Simulation summary

Formula & Symmetry & experiment & Functional & Energy of formation [eV per atom] \\
\hline
VFe2Ni & F-43m & - & r2SCAN & 0.00 \\
WMn$_3$B$_4$ & Pm, monoclinic & - & r2SCAN & -0.44 \\
Ni$_4$PtO$_6$ & P2/m, monoclinic & - & r2SCAN+rVV10 & -0.92 \\
Hf$_6$SiAs$_2$ & P$\bar{6}$2m, hexagonal & - & r2SCAN & -0.84 \\
potassium yttrium tetrafluoride (KYF$_4$) & I4$_1$/amd, tetragonal & - & r2SCAN+rVV10 & -4.02 \\
BiCuSe2 & R-3m & BiCuSe2 (phase not stated): formation enthalpy = -105.9 kJ/mol (298 K, EMF) & r2SCAN & -0.21 \\
calcium fluoride (CaF$_2$) & P6$_3$/mmc, hexagonal & CaF2 (fluorite, Fm-3m): formation enthalpy = -1219.6 kJ/mol (298.15 K) & HSE06 & -3.86 \\
perovskite CaNiH$_3$ & - & - & PBEsol & -0.55 \\
NiTe2 & R-3m & NiTe2 (P-3m1): formation enthalpy = -21 kcal/mol (298 K) & r2SCAN & -0.20 \\
Na$_4$MgMn$_3$As$_4$ & P$\bar{4}$2m, tetragonal & - & PBE & -0.43 \\
cubic mercuric telluride & F$\bar{4}$3m, cubic & formation enthalpy = -33.89 kJ/mol & PBE & -0.17 \\
Tl2Ag2ZrTe4 & C222 & - & r2SCAN+rVV10 & -0.48 \\
Li$_7$Rh$_5$Ir$_2$B$_4$ & Amm2, orthorhombic & - & r2SCAN & -0.43 \\
LiPd2Sn & Fm-3m & - & r2SCAN & -0.64 \\
BiTa$_7$O$_{19}$ & P$\bar{6}$c2, hexagonal & - & r2SCAN+rVV10 & -3.00 \\
barium yttrium tantalate (Ba$_2$YTaO$_6$) & Fm$\bar{3}$m, cubic & - & HSE06 & -3.29 \\